With HSE06 hybrid DFT, we obtain for CsYMnTe3 (Cmcm) a theoretical least direct gap of 2.31 eV and a theoretical band gap with spin-orbit coupling of 2.05 eV. With r2SCAN+rVV10 shifted to the HSE06 gap, we obtain for C11H16ClNO3 (P-1) a refractive index at 589 nm (along a) of 1.59, a refractive index at 589 nm (at 14° from b) of 1.91 and a refractive index at 589 nm (nearly perpendicular to the ab plane) of 2.06. Calculations on Na2Mo4O13 (P-1) with r2SCAN+SOC yield a valence spin splitting of 0.00 meV, a valence spin splitting coefficient α of 0.00 eV Å, a conduction spin splitting of 0.00 meV and a conduction spin splitting coefficient α of 0.00 eV Å. Calculations on MgPd3Zn2 (P4/mmm) with r2SCAN meta-GGA yield a volume of 14.5 Å³/atom. Calculations on ZrPt7Si2 (I4/mmm) with r2SCAN meta-GGA yield a permittivity at 633 nm (ε1) of 14 and a permittivity at 633 nm (ε2) of 31. With r2SCAN+U, we obtain for Rb4CuGe2O7 (P-1) a volume of 19.7 Å³/atom. With r2SCAN meta-GGA, we obtain for Sc4Hf3NbN8 (R-3m) a mean Bader basin volume (Sc) of 8.8 Å³, a mean Bader basin volume (Hf) of 10.7 Å³, a mean Bader basin volume (Nb) of 11.8 Å³ and a mean Bader basin volume (N) of 12.8 Å³. Calculations on ZrTiAl (Cmcm) with r2SCAN meta-GGA yield an electrons per atom (filled shells, Zr 4d) of 3.2, a band centre from the Fermi level (filled shells, Zr 4d) of -1.57 eV, an electrons per atom (filled shells, Ti 3d) of 2.8, a band centre from the Fermi level (filled shells, Ti 3d) of -1.11 eV, an electrons per atom (filled shells, Al 3p) of 2.4 and a band centre from the Fermi level (filled shells, Al 3p) of -2.26 eV. Calculations on Rb2TlPuO6 (I4/mmm) with r2SCAN shifted to the HSE06 gap yield a refractive index at long wavelengths of 2.12, an electronic permittivity of 4.52, a refractive index at 589 nm of 2.23, a birefringence at long wavelengths of 0.032, a birefringence at 589 nm of 0.067 and a Abbe number of 13. With r2SCAN meta-GGA, we obtain for ordered Zr0.75Ti0.25Ru (Pmmm) a mean Bader charge (Zr) of 1.55 e, a mean Bader charge (Ti) of 1.44 e and a mean Bader charge (Ru) of -1.52 e. With r2SCAN meta-GGA, we obtain for Nb8Co2RhSb4 (I-42m) a formation energy of -0.31 eV/atom. With r2SCAN+U, we obtain for ZnVO3 (P-1) a Curie temperature of 25 K, a mean field temperature of 41 K, a Curie Weiss temperature of 41 K, a magnon bandwidth of 39 meV, a spin wave stiffness of 28 meV Å² and an exchange stiffness of 0.22 pJ/m. With r2SCAN meta-GGA, we obtain for Mn2Co4Zn3 (P-3m1) a volume of 12.0 Å³/atom. Calculations on ZrCu7Al5 (Imm2) with r2SCAN meta-GGA yield a colour CIELAB (L*) of 80, a colour CIELAB (a*) of 1, a colour CIELAB (b*) of 2 and a colour CIELAB (C*) of 3. With r2SCAN meta-GGA, we obtain for Li3MnU2Se6 (C2/m) a mean Bader charge (Li) of 0.91 e, a mean Bader charge (Mn) of 1.19 e, a mean Bader charge (U) of 1.91 e and a mean Bader charge (Se) of -1.29 e. Calculations on LiInCl2 (Ima2) with r2SCAN+rVV10 shifted to the HSE06 gap yield a refractive index at long wavelengths of 2.06, an electronic permittivity of 4.26, a refractive index at 589 nm of 2.23, a birefringence at long wavelengths of 0.232, a birefringence at 589 nm of 0.434 and a Abbe number of 6.2.